According to r²SCAN+rVV10, BaAs2Se4 [Cc] has an energy above the convex hull of 76 meV atom⁻¹, an atomisation energy per atom of 3.49 eV per atom and a theoretical density of 5.00 g/cc.